DFT results

Q: What does DFT-r2SCAN give for the (10-1) surface of RbSc(CO3)2 (C2/c)?
A: The surface energy is 0.37 J/m².

Q: What does DFT-r2SCAN give for the (1 0 3) surface of K18VAs5S24 (#81)?
A: The surface energy is 0.24 J/m².

Q: What does DFT-r2SCAN give for the (0 0 1) surface of Y7Zn2H10 (#139)?
A: The surface energy is 1.47 J/m².

Task: estimate the DFT-r2SCAN result for the (2 1 3) surface of ordered KHg0.5Zn0.5H2 (#121) (remark: perhaps lowered by a distortion).
Answer: surface energy 0.17 J/m²

Task: estimate the DFT-r2SCAN result for the (1 0 0) surface of Na2ZnSn (#63).
Answer: surface energy 0.32 J/m²

Q: What does r²SCAN+rVV10 give for the (0 1 0) surface of GaSe (#58)?
A: The surface energy is 0.47 J/m².

Task: estimate the DFT-r2SCAN result for the (111) surface of MoMn (Pm-3m).
Answer: surface energy 2.53 J/m²

Q: What does DFT-r2SCAN give for the (1 2 1) surface of TaNb4Ni4P4 (#87) (no spin)?
A: The surface energy is 2.30 J/m².

Task: estimate the DFT-PBEsol result for the (1 3 0) surface of La2Fe3CoGe4 (#21) (no spin).
Answer: surface energy 1.65 J/m²

Task: estimate the DFT-r2SCAN result for the (1 0 0) surface of Sr3VO6 (#36).
Answer: surface energy 0.69 J/m²

Q: What does DFT-r2SCAN give for the (001) surface of CaTi4O9 (P4/n)?
A: The surface energy is 0.41 J/m².

Q: What does DFT-r2SCAN give for the (3 2 1) surface of VW4Si3 (#140)?
A: The surface energy is 2.64 J/m².

Task: estimate the DFT-r2SCAN result for the (100) surface of MoB2O6 (P1) (remark: perhaps lowered by a distortion).
Answer: surface energy 0.47 J/m²

Task: estimate the DFT-r2SCAN result for the (013) surface of LiFe4N4 (P21/m).
Answer: surface energy 1.01 J/m²

Q: What does DFT-r2SCAN give for the (2 1 1) surface of Ba4Bi2Te (#122) (remark: perhaps lowered by a distortion)?
A: The surface energy is 0.49 J/m².

Q: What does r²SCAN+rVV10 give for the (1 1 1) surface of Ni2CdPb (#225) (no spin)?
A: The surface energy is 1.03 J/m².

Q: What does DFT-r2SCAN give for the (2 2 1) surface of HfZn (#221)?
A: The surface energy is 2.08 J/m².

Task: estimate the r²SCAN+rVV10 result for the (12-32) surface of K2Hg3Sn2 (#166).
Answer: surface energy 0.29 J/m²

Q: What does DFT-r2SCAN give for the (10-12) surface of Nb2MnFe3 (#194)?
A: The surface energy is 2.71 J/m².

Task: estimate the DFT-r2SCAN result for the (1 1 1) surface of Ca4ScAsS4 (#129).
Answer: surface energy 0.60 J/m²

Q: What does DFT-r2SCAN give for the (1 1 -2) surface of BaV3O8 (#11) (remark: perhaps lowered by a distortion)?
A: The surface energy is 0.64 J/m².

Task: estimate the r²SCAN+U result for the (1 2 1) surface of ZnAlCrO4 (#74) (remark: may be polar).
Answer: surface energy 1.93 J/m²

Task: estimate the DFT-r2SCAN result for the (1 0 3) surface of ThCr2Si2-type BaPd2As2.
Answer: surface energy 0.50 J/m²

Task: estimate the r²SCAN+rVV10 result for the (2-1-13) surface of NO2 (#148) (remark: perhaps lowered by a distortion).
Answer: surface energy 0.22 J/m²

Q: What does DFT-PBEsol give for the (0 2 1) surface of FeNi2Ge3 (#62)?
A: The surface energy is 1.69 J/m².

Task: estimate the DFT-r2SCAN result for the (0 3 1) surface of Zr3O (#74).
Answer: surface energy 1.80 J/m²

Task: estimate the r²SCAN+rVV10 result for the (01-12) surface of In7P5S3 (#160).
Answer: surface energy 0.85 J/m²

Task: estimate the DFT-r2SCAN result for the (0001) surface of TmFe2Te4 (#164).
Answer: surface energy 0.03 J/m²

Task: estimate the DFT-r2SCAN result for the (1 1 1) surface of Mn2CuGa (#123).
Answer: surface energy 1.37 J/m²

Task: estimate the DFT-r2SCAN result for the (110) surface of BaCr4O6 (P4/mmm).
Answer: surface energy 1.24 J/m²

Q: What does DFT-r2SCAN give for the (1 3 1) surface of ScRe2CoB3 (#63)?
A: The surface energy is 2.59 J/m².

Q: What does r²SCAN+rVV10 give for the (1 0 0) surface of Zn2SnSb2 (#12)?
A: The surface energy is 0.59 J/m².